DFT results

hexagonal TeO₃ (P6₃22, #182) / SG4 / ΔE relative to R-3c 70.40 meV atom⁻¹